formula & space group & method & calculated energy gap [eV] \\
\hline
CoAl$_2$Si & P2$_1$2$_1$2$_1$ & r2SCAN & 0.00 \\
Fe4Mo2O9 & P-1 & r2SCAN+U & 1.06 \\
Ca$_3$IrO$_6$ & P2$_1$/c & HSE06 & 1.83 \\
Ge$_2$N & P2$_1$ & r2SCAN & 1.73 \\
AlSi$_5$B$_{23}$ & P1 & HSE06 & 1.81 \\
barium zirconium borate & R-3 & HSE06 & 6.05 \\
Rb$_2$KZrSeIF$_4$ & I4mm & HSE06 & 4.79 \\
Co$_2$PdBi & Pmc2$_1$ & r2SCAN+rVV10 & 0.00 \\
ZnIn$_2$SnO$_6$ & Ibca & r2SCAN+rVV10 & 1.45 \\
K$_2$CuTiO$_4$ & P-4n2 & HSE06 & 3.70 \\
Mg$_4$Mn$_3$Ga$_3$ & Pmna & r2SCAN & 0.00 \\
CaNiMoO$_6$ & P-6c2 & r2SCAN+U & 1.93 \\